{"formula": "Bi2Sc2TeSe", "sg": "#99", "xc": "HSE06", "remark": "without LO-TO splitting", "highest optical phonon frequency at Γ [cm-1]": 233}
{"formula": "Al2CuCo3", "sg": "#156", "case": "at a pressure of 6 GPa", "xc": "PBEsol", "a-axis length [Å]": 2.573, "cell parameter along the c axis [Å]": 11.78, "D_calc [g/cm3]": 7.235, "mean nearest-neighbour distance [Å]": 2.429, "shortest bond length from Cu to its first coordination sphere [Å]": 2.493, "longest Cu–X distance (X = first-shell neighbor) [Å]": 2.573}
{"formula": "Ti5WCo4", "sg": "P4/mmm", "xc": "r²SCAN", "D_calc [g/cm3]": 8.101, "mean nearest-neighbour distance [Å]": 2.581, "a-axis length [Å]": 3.030, "cell parameter along the c axis [Å]": 14.72, "avg. 1NN shell distance (Ti site) [Å]": 2.756}
{"formula": "C4Cl6", "sg": "#12", "xc": "PBEsol+D3(BJ)", "computed bandgap [eV]": 4.02}